Computed values

La2Bi2O4IBr3 (No. 107)
functional: vdW-DF-C09
hole effective mass (harmonic mean over directions): 1.957 m₀

Hf2ZrNiPd3As4 (No. 8)
functional: r2SCAN+rVV10
hole effective mass (harmonic mean over directions): 0.354 m₀
excess enthalpy over a mechanical mixture of I-42m Hf2ZrNi4As4 and I-42m Hf2ZrPd4As4: 1.642 meV per atom

Zr2TiSnO8 (No. 21)
functional: r2SCAN
remark: doubtful
hole effective mass (harmonic mean over directions): 5.369 m₀

Cs3KAc4Cl16 (No. 166)
functional: PBEsol
remark: doubtful
hole effective mass (harmonic mean over directions): 3.612 m₀

ZrSnS4 (No. 12), freestanding sheet, 1 ML
functional: r2SCAN+D3(BJ)
hole effective mass (harmonic mean over directions): 0.380 m₀

Ca2ZrSnN4 (No. 10)
functional: revTPSS
hole effective mass (harmonic mean over directions): 0.383 m₀

InAl2As3 (No. 9)
functional: PBEsol
hole effective mass (harmonic mean over directions): 0.172 m₀
shear modulus (VRH average): 34.90 GPa
aggregate Young's modulus Y (VRH): 89.13 GPa
ν (Hill average): 0.277
theoretical Vickers hardness (Hv, empirical model): 5.270 GPa

MgCd4S5 (No. 160)
functional: PBEsol
hole effective mass (harmonic mean over directions): 0.362 m₀

Nb2Mo2O11 (No. 166)
functional: mTASK
remark: doubtful
hole effective mass (harmonic mean over directions): 2.404 m₀

CaBi2O6 (No. 162)
functional: PBEsol
remark: doubtful
hole effective mass (harmonic mean over directions): 3.534 m₀

Cs2K2Zn4SbP3 (No. 8)
functional: r2SCAN
hole effective mass (harmonic mean over directions): 0.193 m₀
excess enthalpy over a mechanical mixture of P-3m1 CsKZn2Sb2 and P-3m1 CsKZn2P2: 28.20 meV per atom

TiSnPtSe6 (No. 149), freestanding sheet, 2 ML
functional: LDA
remark: doubtful: the gap is so narrow that the bands may be inverted
hole effective mass (harmonic mean over directions): 0.228 m₀

Sn3SiSeO7 (No. 5)
functional: PBEsol
hole effective mass (harmonic mean over directions): 1.468 m₀

Ga2AlAsSe3 (No. 8)
functional: WC
remark: doubtful: the gap is so narrow that the bands may be inverted
hole effective mass (harmonic mean over directions): 0.695 m₀

Cd2SeS (No. 26)
functional: mBJ
hole effective mass (harmonic mean over directions): 0.572 m₀

Sr2SiO4 (I4/mmm)
functional: HSE06
remark: doubtful
hole effective mass (harmonic mean over directions): 1.155 m₀

Na5BrI4 (No. 139)
functional: r2SCAN+SOC
hole effective mass (harmonic mean over directions): 0.995 m₀

Rb2KRhCl6 (No. 164)
functional: PBEsol
remark: doubtful
hole effective mass (harmonic mean over directions): 4.615 m₀

CoVO4 (No. 12)
functional: r2SCAN
remark: doubtful
hole effective mass (harmonic mean over directions): 1.160 m₀

K2CdGeSeS3 (No. 8)
functional: PBEsol+D3(BJ)
remark: doubtful
hole effective mass (harmonic mean over directions): 0.805 m₀

Zn2SeTe (No. 121)
functional: PBEsol
hole effective mass (harmonic mean over directions): 0.210 m₀

SrCaNCl (No. 160)
functional: LDA
remark: doubtful
hole effective mass (harmonic mean over directions): 2.540 m₀

BaPbZr2O6 (No. 225)
functional: HSE06
remark: doubtful
hole effective mass (harmonic mean over directions): 1.487 m₀

Ga2Se3S2 (No. 8)
functional: PBEsol
remark: doubtful
hole effective mass (harmonic mean over directions): 0.751 m₀